Computed values

Pt2YCa [P4/mmm, tetragonal], (110) slab, 4.9 Å thick film; r²SCAN; surface energy: 0.95 J/m²